Calculated properties

Calculations on monoclinic Cs4Bi2O5 (space group P21/m, No. 11) with r2SCAN+rVV10 yield a ΔHf of -1.49 eV atom⁻¹.
Calculations on tetragonal ThFe4P2 (space group P42/mnm, No. 136) with r2SCAN meta-GGA yield a ΔHf of -0.59 eV atom⁻¹.
With r2SCAN+rVV10, we obtain for triclinic Y6Mg3O2N2Se6F2 (space group P-1, No. 2) a ΔHf of -2.48 eV atom⁻¹.
Calculations on monoclinic Ba2WRe2O12 (space group C2/c, No. 15) with r2SCAN meta-GGA yield a ΔHf of -2.42 eV atom⁻¹.
Calculations on monoclinic Zn4GaAlAs2Se4 (space group C2, No. 5) with r2SCAN meta-GGA yield a ΔHf of -0.72 eV atom⁻¹.
With r2SCAN+rVV10, we obtain for X2-lutetium oxyorthosilicate (space group C2/c, No. 15) a ΔHf of -3.67 eV atom⁻¹.
With r2SCAN+rVV10, we obtain for tetragonal Sr3HfO5 (space group P4/mbm, No. 127) a ΔHf of -3.37 eV atom⁻¹.
Calculations on monoclinic HfW8Al (space group C2/m, No. 12) with r2SCAN meta-GGA yield a ΔHf of 0.02 eV atom⁻¹.